Simulation summary

According to PBE+U, Ni2CrGaO5 [P6_3/mmc] has an average volume per atom of 11.1 Å³/atom. At the DFT (LDA) level, ordered Ga0.4Al0.6As [R3m] shows an average volume per atom of 22.3 Å³/atom.